Calculated properties

PBEsol gives AcLaTl2Te4 [P2/m] (remark: doubtful) a CBM effective mass of 0.62 m₀. r2SCAN predicts that a neutral platinum-site vacancy (V_Pt) (site 2 of 4) in triclinic Pt2Cu [P-1] (in the platinum-rich limit, using a cell of 36 atoms) has an E_form of 1.31 eV. PBEsol+DMFT predicts that a neutral Co-on-Al antisite in Zr2Co2Al [P4/mbm] (30-atom cell) has a max. long-lived d moment (PM state) of 0.699 μ_B and a largest instantaneous d-shell magnetic moment of 1.580 μ_B. HSE06 predicts that the rhombohedral La2NiCuO6 (11-20) surface [R-3] (film thickness 5.4 Å) (remark: doubtful: it includes the strain energy of another functional's geometry) has a surface energy γ of 0.57 J/m^2.